Computed values

Formula	Symmetry	System	Theory	Remark	Isotropic ⁶³Cu HFCC [MHz]
ZnO	-	copper–tin defect pair (CuZn–SnZn), charge +2, spin 1/2, about C1 symmetry, nucleus: Cu with 4 O at 1.89 to 2.30 Å, part of the defect and with the most spin	DD-PBE0 on HSE06 geometries	transition-metal guests' couplings missed their lab check; much of the isotropic part may be the PAW potential's error; the orbital term is left out, and may be large	-245
monoclinic HfO2	-	tin–copper defect pair (Sn_Hf–Cu_i), charge 0, spin 1/2, about C1 symmetry, nucleus: Cu with 3 O at 1.97 to 2.03 Å, 1 Sn at 2.45 Å and 2 Hf at 2.75 Å, part of the defect, 2.45 Å from the atom with the most spin	HSE06	transition-metal guests' couplings missed their lab check; this charge is never the stable one; much of the isotropic part may be the PAW potential's error; the orbital term is left out, and may be large	241
MgO	Fm-3m	Cu on Mg's site, charge +1, spin 1, about Oh symmetry, nucleus: Cu with 6 O at 2.03 Å, part of the defect and with the most spin	PBEsol on HSE06 geometries	transition-metal guests' couplings missed their lab check; much of the isotropic part may be the PAW potential's error; the orbital term is left out, and may be large	-183
zinc-blende GaP	F-43m	Cu on Ga's site, charge 0, spin 1, about C3v symmetry, nucleus: Cu with 4 P at 2.27 to 2.32 Å, part of the defect and with the most spin	DD-PBE0 on HSE06 geometries	transition-metal guests' couplings missed their lab check; sensitive to the k-mesh; much of the isotropic part may be the PAW potential's error; rough, as it's sensitive to the k-mesh; the orbital term is left out, and may be large	-72.4